- orthorhombic Al6Cr5 in Immm, #71: MACE-MPA-0 (machine-learned potential) (remark: not the ground state) volume 14.6 Å³/atom